DFT (r2SCAN) run on ScRu2Pd2Al3 (P-4m2, #115) finished: bulk modulus = 181 GPa
r2SCAN+rVV10 run on BaAg2Hg2S4 (P-1, #2) finished: magnetic moment = 0.0 μB per atom